First-principles data

We ran PBEsol ΔSCF on r²SCAN+rVV10 geometries on a C atom (in C6H10; bonded to 2 H and 2 C; one of 2 alike) of reacted 3-hexyne (turned into C6H10Cl (with Cl from the slab, on Si)) on Cl/Si(100)-(2×1) (1 ML, one Cl per dimer atom) (θ = 0.85 nm⁻²) (remark: not checked against measurements; other products may be lower) and found that its core-level C 1s binding-energy shift (relative to C bonded to 2 H and 2 C in gaseous hexyne) is -1.26 eV.
We ran r²SCAN+rVV10 on a C atom (in a molecule with no bond to the surface; bonded to H, 2 C and Ru; one of 8 alike) of intact adsorbed Ru(EtCp)2 on a-InGaZnO4 with OH coverage of 6.9 nm⁻² (θ = 0.86 nm⁻²) (remark: one small patch, and a learned potential made the glass; the surface is metastable, as it has a lower form) and found that its bond length C-H is 1.08 Å, its shortest bond length C-C is 1.43 Å, its longest bond length C-C is 1.44 Å, its bond length C-Ru is 2.19 Å and its height above the adsorbate-free surface's top heavy atom is 0.5 Å.
We ran hybrid DFT (HSE06) on W substituting for Ga (WGa) in wurtzite GaN (P63mc, #186) (remark: a further charge may be stable) and found that its highest stable charge is 3 e and its lowest stable charge is 0.00 e.
We ran RPBE//r²SCAN+rVV10 on the reaction O-H* + (O)2SiHCl* → (O)3SiH* + HCl (later ligand exchange; following O-H* + SiHCl3 → O-SiHCl2* + HCl and then O-H* + O-SiHCl2* → (O)2SiHCl* + HCl; the grafted Si is bonded to two O of the surface) on a-SiO2 surface, OH coverage 4.1 nm⁻² (surface supercell of 1.45 nm²) (remark: r2SCAN+rVV10 missed its lab check on barriers; may be largely strain; one patch of a glass that a learned potential made) and found that its activation barrier is 2.36 eV and its reverse barrier (from the adsorbed products) is 0.51 eV.